Computed values

Task: estimate the r²SCAN on r²SCAN+rVV10 geometries result for a surface Mo atom (bonded to O and 10 Mo, and to F of the adsorbate; 1.1 Å below the adsorbate-free surface's top heavy atom; one of 3 alike) beside intact adsorbed MoF6 on Mo(110)-(2×1) with 0.5 ML of O in threefold hollow sites (at a coverage of 0.89/nm²) (remark: partly dissociated, with a bond stretched by over 18%; at best metastable, as a reacted form is lower; a bond of the surface opens).
Answer: ground-state QTAIM charge of Mo 0.57 e, Bader charge on Mo in the core-hole state, including the charge of the hole 0.14 e and difference between the highest and lowest initial-state Mo 3d5/2 shifts of like atoms 0.38 eV